Calculated properties

With r²SCAN, we obtain for the double perovskite BiNdSr2O6 (010) surface (top layer O, then O and SrO, from the bulk band edges) (remark: 4f levels left out) an ionisation energy of 6.25 eV.

Calculations on the ZnH2Se2O8 (011) surface (space group P21/c) (top layer O (out of H2O), then O, Se, 2 H (out of H2O) and 2 O, from the bulk band edges) with HSE yield an ionisation energy of 9.89 eV.

Calculations on the Zr(C2O4)(OH)2 (10-1) surface (space group C2/c) (top layer O, then H, from the bulk band edges) with r²SCAN yield an ionisation energy of 7.24 eV.

Calculations on the (101) surface of Rb2O2 (space group Immm) (ending in Rb over 2 O, from the bulk band edges) with HSE (remark: The ionisation energy lies outside the usual range, so it may be wrong) yield an ionisation energy of 2.56 eV.

Calculations on the As2O5 (100) surface (space group P41212) (top layer 2 O, then As, from the bulk band edges) with r²SCAN yield an ionisation energy of 9.75 eV.

Calculations on the (10-14) facet of potassium scandium oxide KScO2 (space group R-3m) (top layer O, then KSc, from the bulk band edges) with r²SCAN yield an ionisation energy of 4.28 eV.

Calculations on the (100) surface of CdSb2 (space group I4122) (ending in half a plane of Cd over Sb, from the bulk band edges) with r2SCAN+rVV10 yield an ionisation energy of 4.64 eV.

With r²SCAN, we obtain for the Ca4SiN4 (10-1) surface (space group P21/c) (top layer Ca, then Ca and 2 N, from the bulk band edges) an ionisation energy of 2.68 eV.

With HSE, we obtain for the InCuSiS4 (100) surface (space group I-4) (top layer a half layer of S, then S, from the bulk band edges) an ionisation energy of 7.17 eV.

With r2SCAN+rVV10, we obtain for the (10-11) surface of K3P (space group P63/mmc) (ending in K over 2 K, from the bulk band edges) an ionisation energy of 1.99 eV.

Calculations on the (331) surface of Mg2Si (space group Fm-3m) (ending in Mg over Si, from the bulk band edges) with r²SCAN yield an ionisation energy of 3.79 eV.

Calculations on the C30H28Co2N6O10 (10-1) surface (space group P-1) (top layer H (out of CH2), then 3 H (out of C2H3O), C2H2 (out of C3H3), C, 2 N (out of CoHN2), 2 C (out of C2O), CO (out of CNO), 2 H, C (out of CH), H, H, O, H, CH, a half layer of H, CN (out of CNO), C2O, CoHN2, C, C3H2 (out of C3H3) and C2H3O, from the bulk band edges) with r2SCAN+rVV10 yield an ionisation energy of 4.33 eV.

With r²SCAN, we obtain for the (001) surface of Zn2TiO4 (space group Imma) (ending in Ti2O4 over Zn, from the bulk band edges) an ionisation energy of 6.25 eV.

With r²SCAN, we obtain for the Mo2BaTeO9 (100) surface (space group P21) (top layer O (out of 3 O), then 2 O (out of 3 O) and Mo2O, from the bulk band edges) an ionisation energy of 8.47 eV.

With r²SCAN, we obtain for the (100) facet of strontium yttrium oxide SrY2O4 (space group Pnma) (top layer a half layer of Sr, then O, O, Y2O, O, O, Y2O, O, O, 2 Sr and O, from the bulk band edges) an ionisation energy of 4.21 eV.

With HSE, we obtain for the VBaAs2O8 (100) surface (space group P21/c) (top layer O, then O, O and BaAs, from the bulk band edges) an ionisation energy of 8.15 eV.

With HSE, we obtain for the (010) facet of vanadium oxide VO2 (space group Pca21) (top layer O, then V, O and O, from the bulk band edges) an ionisation energy of 7.97 eV.

Calculations on the CdAg2GeTeSe3 (111) surface (space group Cm) (top layer Ag, then Se and Cd, from the bulk band edges) with r2SCAN+rVV10 yield an ionisation energy of 5.32 eV.

With HSE, we obtain for the (01-12) surface of Ba4Ir3TaO12 (space group R-3m) (ending in Ba over O, from the bulk band edges) an ionisation energy of 3.66 eV.

Calculations on the (100) surface of Cs3SbO3 (space group P213) (ending in 2 Cs over O, from the bulk band edges) with r2SCAN+rVV10 yield an ionisation energy of 3.27 eV.

Calculations on the (103) surface of AgCuAl2S4 (space group I-42m) (ending in half a plane of Ag over S, from the bulk band edges) with HSE yield an ionisation energy of 6.03 eV.

With HSE, we obtain for the (01-1) surface of SrCaCu(PO4)2 (space group P-1) (ending in O over O and CuO2, from the bulk band edges) an ionisation energy of 7.52 eV.

With r²SCAN, we obtain for the YSbF8 (001) surface (space group P21/m) (top layer a half layer of F, then a half layer of F and Sb, from the bulk band edges) an ionisation energy of 10.13 eV.

With HSE, we obtain for the (100) facet of sodium niobium sulfide Na3NbS4 (space group Fdd2) (top layer a half layer of S, then S, S, NaS, Na, NaNb, NaNb, Na, NaS, S, S, S, 2 S, S, Na, Nb, Na4S2, Nb, Na, S, 2 S, S, S, S, NaS, Na, NaNb, NaNb, Na, NaS, S, S, S, 2 S and S, from the bulk band edges) an ionisation energy of 6.95 eV.